First-principles data

tetragonal MgF2(101) on top of anticotunnite Cs2S(101) was studied in r2SCAN+rVV10 with HSE06 band edges, where its valence band step from Cs2S to MgF2 equals -5.90 eV and its conduction band step from Cs2S to MgF2 equals 0.513 eV. cubic BeS(110) on top of tetragonal XeF2(110) was studied in r2SCAN+rVV10 with HSE06 band edges, where its valence band step from XeF2 to BeS equals 0.783 eV and its conduction band step from XeF2 to BeS equals 0.982 eV. Within r2SCAN+rVV10 with HSE06 band edges, P21/c La2SiO5(100) on P21/m TiS3(001) is found to have a valence band step from TiS3 to La2SiO5 of -0.314 eV and a conduction band step from TiS3 to La2SiO5 of 4.84 eV. tetragonal CsN3(110) on top of tetragonal SnO2(101) was studied in r2SCAN+rVV10 with HSE06 band edges, where its valence band step from SnO2 to CsN3 equals 2.29 eV and its conduction band step from SnO2 to CsN3 equals 4.84 eV.